Compound; Case; Method; Remark; Result
monoclinic HfO2(001) between TaN(001) electrodes; "Ta atom (bonded to 5 N at 2.29 to 2.37 Å, 1 Ta at 2.82 Å and 1 Hf at 3.16 Å; in the electrode's outer plane) in a stack"; r2SCAN ΔSCF; "atoms' shifts narrowly missed their lab check; one small model of the interface; the stack has a lower, rebuilt form"; "difference of the Ta 4f binding energy from that of gaseous TaF5 (the solid's counted from the Fermi level, and the gas's from the vacuum level) -12.25 eV; core-level Ta 4f binding-energy shift (relative to the mean line inside the electrode) -0.31 eV"
amorphous SiO2 between TaN(001) electrodes with 4.0 more O per nm²; mean line of the regular Ta atoms inside the electrode in a stack; PBEsol ΔSCF on r2SCAN geometries; one small model of the interface; difference of the Ta 4f binding energy from that of gaseous TaF5 (the solid's counted from the Fermi level, and the gas's from the vacuum level) -11.35 eV
amorphous Al2O3 between TaN(001) electrodes with 4.8 more O per nm²; "Ta atom (bonded to 1 O at 1.81 Å and 4 N at 2.10 to 2.25 Å; 0.5 Å outside the electrode's outer plane) in a stack"; r2SCAN ΔSCF; "atoms' shifts narrowly missed their lab check; one small model of the interface; the stack has a lower, rebuilt form"; "difference of the Ta 4f binding energy from that of gaseous TaF5 (the solid's counted from the Fermi level, and the gas's from the vacuum level) -10.59 eV; core-level Ta 4f binding-energy shift (relative to the mean line inside the electrode) 1.15 eV"